Calculated properties

Crystal; System; Theory; Remark; Result
near-interface C interstitial in nitrided SiO2/4H-SiC on the polar faces; 1.8 Å into the amorphous SiO2 from interface 1, the Si face, (0001), of 4H-SiC against nitrided SiO2, bonded to 1 C + 1 H at charge +2, bonded to 1 C + 2 Si at charge -2; HSE06 hybrid DFT; one site in one model; "net spin moment (charge state -2) 0.00 μB; length of the C atom's shortest bond, to C (charge state -2) 1.349 Å; intrinsic atomic orbital (IAO) charge of the C atom (charge state -2) -0.56 e"
Si vacancy with added 4 H near the interface of Si4O5N2 on Si(001); distance from interface 1 into the Si: 3.4 Å; HSE06 hybrid DFT; one site in one model; net spin moment (charge state 0) 0.00 μB
C on Si's site near the interface of SiO2 on Si0.75Ge0.25(001) strained to Si; within a-SiO2, 1.1 Å beyond interface 1, first shell of 4 O; HSE06 hybrid DFT; one site in one model; "net spin moment (charge state 0) 0.00 μB; length of the C atom's shortest bond, to O (charge state 0) 1.378 Å; intrinsic atomic orbital (IAO) charge of the C atom (charge state 0) 0.81 e"
interstitial O atom in the vicinity of the a-HfO2/a-Al2O3 interface; on the a-Al2O3 side, 5.1 Å from interface 2, bonds: 2 O at charge +2, 3 Al at charge -2; HSE06 hybrid DFT; "one site in one model; the defect moves or rebonds away from this site"; "net spin moment (charge state 0) 0.00 μB; length of the O atom's shortest bond, to Al (charge state 0) 1.797 Å; intrinsic atomic orbital (IAO) charge of the O atom (charge state 0) -0.89 e"
interstitial H near the interface of ZrO2/SiO2 on Si(001); 1.3 Å into the amorphous SiO2 from interface 1, the upper (001) face of Si against SiO2, bonded to 1 O at charge +1, bonded to 1 Si at charge -1; HSE06 hybrid DFT; "one site in one model; its rebonding leaves an atom further out short of a bond"; "net spin moment (charge state 0) 1 μB; length of the H atom's shortest bond, to Si (charge state 0) 1.477 Å; intrinsic atomic orbital (IAO) charge of the H atom (charge state 0) -0.16 e; largest Hirshfeld spin of one atom, on Si (charge state 0) 0.48 μB"
regular Si atom (as a self-trapping site) near the interface of SiO2 on Si3N4; within a-Si3N4, 2.4 Å beyond interface 1, first shell of 4 N; HSE06 hybrid DFT; one site in one model; net spin moment (charge state -2) 0.00 μB
an O vacancy with added N near the interface of amorphous SiO2 on amorphous InGaZnO4 (model 2); 0.5 Å into the amorphous SiO2 from interface 2; HSE06 hybrid DFT; one site in one model; "net spin moment (charge state +4) 1 μB; length of the N atom's shortest bond, to O (charge state +4) 1.134 Å; intrinsic atomic orbital (IAO) charge of the N atom (charge state +4) 0.13 e; largest Hirshfeld spin of one atom, on N (charge state +4) 0.45 μB"
substitutional In on an Al site near the amorphous Al2O3/amorphous In3GaZn2O8 interface; within a-Al2O3, 4.5 Å beyond interface 2, first shell of 5 O; HSE06 hybrid DFT; one site in one model; "net spin moment (charge state 0) 0.00 μB; length of the In atom's shortest bond, to O (charge state 0) 2.015 Å; intrinsic atomic orbital (IAO) charge of the In atom (charge state 0) 1.33 e"
interstitial H near the interface of Hf0.5Zr0.5O2/SiO2 on Si(001); interface 2 (first one between SiO2 and Hf0.5Zr0.5O2), 2.3 Å into a-Hf0.5Zr0.5O2, bonded to 1 O (charge +1) or 2 Hf (charge -1); HSE06 hybrid DFT; one site in one model; "net spin moment (charge state +1) 0.00 μB; length of the H atom's shortest bond, to O (charge state +1) 0.962 Å; intrinsic atomic orbital (IAO) charge of the H atom (charge state +1) 0.40 e"
V_O near the orthorhombic HfO2(100)/amorphous SiO2 interface; o-HfO2, d = 0.4 Å from interface 2, 2 Hf neighbours; HSE06 hybrid DFT; one site in one model; "net spin moment (charge state 0) 0.00 μB; shortest distance across the vacancy, Hf-Hf (charge state 0) 3.14 Å"
interstitial C defect in the near-interface region of an Al2O3/4H-SiC(0001) stack; interface 2, Al2O3 against the C face ((000-1)) of 4H-SiC, 5.4 Å into the 4H-SiC, bonded to 1 C and 2 Si when charged +2, to 4 Si when charged -2; HSE06 hybrid DFT; "one site in one model; its depth differs with its charge"; "net spin moment (charge state +2) 0.00 μB; length of the C atom's shortest bond, to C (charge state +2) 1.257 Å; intrinsic atomic orbital (IAO) charge of the C atom (charge state +2) -0.34 e"
substitutional Pb on the Se site in freestanding 2H-MoSe2 monolayer; -; HSE06 hybrid DFT; such sites, shapes and spins missed their lab check; "net spin moment (charge +1) 1 μB; distance from the Pb atom to its nearest neighbour, Mo (charge +1) 3.14 Å; Bader charge of the Pb atom (charge +1) 0.64 e; net spin moment (charge 0) 2 μB; distance from the Pb atom to its nearest neighbour, Mo (charge 0) 3.06 Å; Bader charge of the Pb atom (charge 0) 0.52 e"